Simulation summary

Formula & System & Functional & Remark & Result \\
\hline
amorphous Si3N4 with 4.3 NH2 and 4.3 NH per nm² & reaction N-H* + TiBr4 → N-TiBr3* + HBr, 1.16 nm² cell & rev-vdW-DF2//r2SCAN+rVV10 & not checked against measurements; its edge-sharing tetrahedra may be unusually reactive; one patch of a glass that a learned potential made; the slab has a lower form & energy of the separated products relative to the separated reactants -0.25 eV \\
hydrogenated amorphous silicon nitride (SiN:H) with 20% H (modelled as Si44N62H26) & reaction Si-H + CH3OH → Si-OCH3 + H2 of one molecule with one Si-H bond, at one 1.47 Å bond picked as typical, with the attacked Si bonded to H at 1.47, N at 1.70, N at 1.73 and N at 1.78 Å, and the leaving H to 1 Si & r2SCAN+rVV10 & this method missed its lab check on reaction energies; the glass is a bond-switching model & net reaction energy (zero at infinitely separated molecule and glass, byproduct evolved as free gas, exothermic negative) -0.71 eV \\
bare Mo(110) & reaction MoO2Cl2 → MoO2Cl2* (between the inhibitors) at a full inhibitor layer of 1-hexyne (bound by BuCCH → C6H9* + ½ H2; 5.9 per nm²), less one molecule per cell,, 1.54 nm² cell & r2SCAN+rVV10 & not checked against measurements & energy change of reaction from isolated reactants to adsorbed products -2.64 eV \\
a-SiO2 (4.1 OH/nm²) & reaction O-H* + Ru(EtCp)2 → O-Ru(EtCp)* + EtCpH (Ru(EtCp)2 = bis(ethylcyclopentadienyl)ruthenium) at a full inhibitor layer of pivalic acid (bound by tBuCOOH + OH* → C5H9O2* + H2O; 2.8 per nm²), less one molecule per cell,, supercell area of 1.45 nm² & rev-vdW-DF2//r2SCAN+rVV10 & not checked against measurements; one patch of a glass that a learned potential made; the separated products may be too high; the slab has a lower form & energy of the separated products relative to the separated reactants 1.92 eV \\
reaction Ni(acac)* → Ni(CH3C(O)CHC(CH2)O)* + H* on Ni(111) & acac: acetylacetonate & optB88-vdW//rev-vdW-DF2 & this method puts whole depositions too far uphill & ΔE of reaction with adsorbates at infinite separation -0.16 eV \\
surface reaction CH3CHCHC(CH3)O_ads → CH3CCHC(CH3)O_ads + H_ads on CoSi(100), Co/Si termination & - & rev-vdW-DF2 & not checked against measurements & ΔE of reaction with adsorbates at infinite separation 0.57 eV \\
bare Cu(111) surface & reaction C8H17S* → C8H16 + SH* at a full inhibitor layer of 1-octanethiol (bound by OctSH → C8H17S* + ½ H2; 6.1 per nm²), supercell area of 1.48 nm² & RPBE//r2SCAN+rVV10 & r2SCAN+rVV10 missed its lab check on layers' densities and losses & overall reaction energy to the desorbed, non-interacting products -1.11 eV \\
CH3CH2OH* → CH3CHOH* + H* on Rh(111) precovered with 9.9 CO/nm² & A = 1.01 nm² & RPBE//rev-vdW-DF2 & not checked against measurements; includes a transfer of charge that depends on the cell, and is probably overstated & ΔE of reaction with adsorbates at infinite separation -0.44 eV \\
I loss from SiH2I* to give SiH2* and I* on Si-terminated C49-TiSi2(021) (a axis shortest, b axis longest) & - & rev-vdW-DF2 & not checked against measurements & ΔE of reaction with adsorbates at infinite separation -0.51 eV \\
amorphous TiO2 with 4.1 OH per nm² & reaction SiMe3(NMe2) → SiC5H15N(H)* (in which the surface's O-H bond parts, with what it took from the surface in brackets; SiMe3(NMe2) = (dimethylamino)trimethylsilane), 1.46 nm² cell & rev-vdW-DF2//r2SCAN+rVV10 & not checked against measurements; one patch of a glass that a learned potential made & energy change of reaction from isolated reactants to adsorbed products -1.48 eV \\
the reaction CHCHCCH* → CHCHC* + CH* on Ni/Si-terminated NiSi(010) (axes b < a < c) & - & optB88-vdW//rev-vdW-DF2 & not checked against measurements & ΔE of reaction with adsorbates at infinite separation -0.03 eV \\
F transfer from adsorbed Al(N(CH3)2)2F to the Al-terminated RuAl(100) surface to leave adsorbed Al(N(CH3)2)2 & - & RPBE//rev-vdW-DF2 & this method puts whole depositions too far uphill & ΔE of reaction with adsorbates at infinite separation 0.70 eV \\
surface reaction chain-C6(ads) → 2 CCC(ads) on the Al-terminated (110) surface of Al3Ti & chain-C6: a chain of bare carbon atoms & rev-vdW-DF2 & not checked against measurements & ΔE of reaction with adsorbates at infinite separation -1.86 eV \\
CH3CCHCCH2(ads) → CH3CCHCCH(ads) + H(ads) on Si-terminated NiSi2(111) & - & rev-vdW-DF2 & not checked against measurements & ΔE of reaction with adsorbates at infinite separation 0.55 eV \\
the reaction CH3C(CH2)C(CH2)(CH3)O* + O* → CH3C(CH2)(O)C(CH2)CH2* + OH* on Ru(10-11) & - & rev-vdW-DF2 & not checked against measurements & ΔE of reaction with adsorbates at infinite separation 0.11 eV \\
Cu2O(100) with 5.6 bridging OH/nm² (model of native copper oxide) & reaction O-H* + Hf(MeCp)2Me(OMe) → O-Hf(MeCp)2Me* + MeOH (Hf(MeCp)2Me(OMe) = methoxo(methyl)bis(methylcyclopentadienyl)hafnium), supercell area of 1.43 nm² & optB88-vdW//r2SCAN+rVV10 & not checked against measurements & energy change of reaction from isolated reactants to adsorbed products -0.83 eV; energy of the separated products relative to the separated reactants -0.45 eV; energy required to desorb the gaseous product 0.38 eV \\
reaction Al(C2H5)2(EtCp)* → Al(C2H5)2* + (EtCp)* on Al/Ir-terminated IrAl(110) & - & rev-vdW-DF2 & this method puts whole depositions too far uphill & ΔE of reaction with adsorbates at infinite separation 0.12 eV \\
clean monoclinic HfO2(-111) surface & ligand transfer O* + PCl3 → O-PCl2* + Cl*, which hands Cl to a top Hf atom (originally bonded to 6 O), cell area 1.31 nm² & RPBE//r2SCAN+rVV10 & not checked against measurements; the ligand ends on another atom & ΔE from the separated reactants to the product -1.11 eV; reaction energy relative to the separated reactants, at the most favorable site found -1.06 eV \\
Cl-terminated Si0.5Ge0.5(100)-(2×1) with one Cl per dimer atom & etch step (*Ge)2SiCl2 + HCl(g) → (*Ge)SiCl3 + *GeH (HCl breaking the Si-Ge back bond; once the site has reacted with 1 HCl), Si center, neighbors before reaction Cl (2.05 Å), Cl (2.07 Å), Ge (2.40 Å) and Ge (2.41 Å), scission of the 2.41 Å bond, 1.22 nm² cell & RPBE//r2SCAN+rVV10 & not checked against measurements; includes the strain of a crowded layer; one random arrangement of the alloy; other bonds change too & reaction energy ΔEr (product relative to isolated reactants) 1.01 eV \\
reaction Co(tmeda)Cl2* → Co(CH3N(CH2)CH2CH2N(CH3)CH3)Cl2* + H* on Al/Co-terminated CoAl(110) & tmeda: tetramethylethylenediamine & RPBE//rev-vdW-DF2 & this method puts whole depositions too far uphill; may include the slab's own magnetism & ΔE of reaction with adsorbates at infinite separation -0.23 eV \\
the reaction AlCl2I* → AlClI* + Cl* on Al/Sc-terminated Al3Sc(111) & - & optB88-vdW//rev-vdW-DF2 & this method puts whole depositions too far uphill & ΔE of reaction with adsorbates at infinite separation 0.03 eV \\
bare W(110) surface & reaction [C2H5O]* + HfCl4 → Cl* + [C2H5O]HfCl3 at a full inhibitor layer of ethanol (bound by EtOH → C2H5O* + ½ H2; 6.7 per nm²), less one molecule per cell,, supercell area of 1.48 nm² & optB88-vdW//r2SCAN+rVV10 & not checked against measurements; the reference layer relaxed to a lower form; the separated products may be too high & energy of the separated products relative to the separated reactants -0.28 eV \\
CCCHCCF* → CCCHCC* + F* on the Al-terminated θ-CuAl2(001) surface & - & optB88-vdW//rev-vdW-DF2 & not checked against measurements & ΔE of reaction with adsorbates at infinite separation -1.45 eV \\
Mo(NH2)Cl* → Mo(NH)Cl* + H* on the Mo/N-terminated β-Mo2N(001) surface & - & optB88-vdW//rev-vdW-DF2 & this method puts whole depositions too far uphill; the program warned about an electronic state & ΔE of reaction with adsorbates at infinite separation -0.01 eV \\
clean (110) face of GaSb & reaction Zn (adatom) + Ga (top layer) → Zn (top layer) + Ga (adatom) (an adatom's exchange into the top layer), surface supercell of 1.58 nm² & rev-vdW-DF2//r2SCAN+rVV10 & not checked against measurements & reaction energy (ΔE_rxn) 0.11 eV \\
the reaction HCO* → CO* + H* on Si-terminated tetragonal WSi2(112) & - & rev-vdW-DF2 & not checked against measurements & ΔE of reaction with adsorbates at infinite separation 0.12 eV \\
SiI2CH3(ads) → SiICH3(ads) + I(ads) on TiSi(210) (Si termination, b < c < a setting) & - & rev-vdW-DF2 & not checked against measurements & ΔE of reaction with adsorbates at infinite separation 0.03 eV \\
reaction HCl* + O* → OH* + Cl* on Al-terminated γ-TiAl(110) & - & RPBE//rev-vdW-DF2 & not checked against measurements & ΔE of reaction with adsorbates at infinite separation -0.40 eV \\
otherwise H-covered Si(001)-2×1 & reaction Ge2H6(g) → GeH3* + GeH3* (dissociative adsorption; GeH3 goes to the Si atom and GeH3 to the Sb atom) at the two atoms of one dimer (bare Si and bare Sb), 2.36 nm² cell & RPBE//r2SCAN+rVV10 & not checked against measurements; other bonds change too; the surface rearranged as it relaxed & ΔE_rxn from the separated reactants to the product 0.19 eV \\
Si(100)-(2×1), with one NH2 and one H on each dimer, and every NH2 on the same side of the row & reaction NH2* + BuSH → SBu* + NH3 (BuSH = butanethiol), 1.18 nm² cell & r2SCAN+rVV10 & not checked against measurements & energy change of reaction from isolated reactants to adsorbed products -0.81 eV; energy of the separated products relative to the separated reactants -0.48 eV; energy required to desorb the gaseous product 0.32 eV \\
H-covered Si0.75Ge0.25(001) 2×1 surface, epitaxially strained by −1.0% to match Si & reaction H(g) + H* → H2(g) (abstraction by a radical) at a surface Si atom, surface supercell of 2.36 nm² & ωB97M-V//r2SCAN+rVV10 & not checked against measurements; one random arrangement of the alloy & overall reaction energy, from separated reactants to separated products -0.97 eV; reaction energy from separated reactants to adsorbed products, before desorption -1.00 eV; energy of desorption of the gaseous product 0.03 eV \\
dissociation step *COH → *OH + *C on the (211) facet of Ir & - & r2SCAN+rVV10//rev-vdW-DF2 & not checked against measurements & ΔE of reaction with adsorbates at infinite separation -0.24 eV \\